First-principles data

Within r2SCAN+U, Mn2Ti3O8 [C2/m] is found to have a 11 component of the elastic stiffness tensor in Voigt notation of 226 GPa, a 12 component of the elastic stiffness tensor in Voigt notation of 78.3 GPa, a 13 component of the elastic stiffness tensor in Voigt notation of 116 GPa, a 22 component of the elastic stiffness tensor in Voigt notation of 306 GPa, a 23 component of the elastic stiffness tensor in Voigt notation of 128 GPa and a 33 component of the elastic stiffness tensor in Voigt notation of 252 GPa.